{"formula": "Pb3CdSnS5 (lead cadmium tin sulfide)", "sg": "R3m, rhombohedral", "xc": "LC-ωPBE", "calculated smallest direct gap [eV]": 4.551}
{"formula": "zinc-blende AlAs", "sg": "F-43m", "xc": "GW (G0W0@r2SCAN)", "calculated smallest direct gap [eV]": 3.247, "experiment": "smallest direct gap 3.1 eV (300 K, at Gamma)"}
{"formula": "AlB2N3", "sg": "Cm, monoclinic", "case": "at 7.5 GPa", "xc": "DFT-LDA", "calculated smallest direct gap [eV]": 3.192}
{"formula": "LuTiSbO6", "sg": "P312, trigonal", "xc": "DFT (PBEsol)", "calculated smallest direct gap [eV]": 2.833}
{"formula": "cadmoselite (CdSe)", "case": "(11-20) biaxial strain, ε = -1.5%", "xc": "HSE06 hybrid DFT", "calculated smallest direct gap [eV]": 1.579, "experiment": "unstrained CdSe (α, P63mc): band gap 1.74 eV (298 K)"}
{"formula": "BaLuO6I", "sg": "P312", "case": "+3% biaxial strain in the (0001) plane, other dimensions held", "xc": "DD-r2SCANH+SOC", "calculated smallest direct gap [eV]": 5.684}
{"formula": "KAl2NbO6 (potassium aluminum niobium oxide)", "sg": "C2/m, monoclinic", "xc": "HSE06 hybrid DFT", "calculated smallest direct gap [eV]": 4.873}
{"formula": "CsRbIn2I6", "sg": "Cm", "case": "on the lattice of CsRbIn2Br6", "xc": "DSH", "calculated smallest direct gap [eV]": 3.557}
{"formula": "Li2MgSiSe4", "sg": "I-4, tetragonal", "xc": "HSE06 hybrid DFT", "calculated smallest direct gap [eV]": 3.889}
{"formula": "TiPt2S3Se3", "sg": "Cm, monoclinic", "xc": "HISS+SOC", "calculated smallest direct gap [eV]": 1.455}
{"formula": "Ga4Al3PAs6", "sg": "R3m", "case": "+3% uniaxial strain along [0001]", "xc": "HSE06 hybrid DFT", "calculated smallest direct gap [eV]": 1.585, "energy relative to the unstrained cell [meV/atom]": 8.774, "uniaxial stress, positive in tension [GPa]": 4.129}
{"formula": "Ca3Al2Te6 (calcium aluminum telluride)", "sg": "R3, rhombohedral", "xc": "HSE06 hybrid DFT", "calculated smallest direct gap [eV]": 1.528}
{"formula": "InAl4As4Sb", "sg": "I-4m2, tetragonal", "xc": "HISS", "calculated smallest direct gap [eV]": 1.978}
{"formula": "Cd3PBrI2", "sg": "Pm, monoclinic", "xc": "HISS+SOC", "calculated smallest direct gap [eV]": 2.510}
{"formula": "Y2InCu3O6 (yttrium indium copper oxide)", "sg": "C2/m, monoclinic", "xc": "DD-RSH-CAM+SOC", "calculated smallest direct gap [eV]": 4.093}
{"formula": "RbNaCu2Se2", "sg": "P-3m1", "xc": "r2SCAN meta-GGA", "calculated smallest direct gap [eV]": 0.520}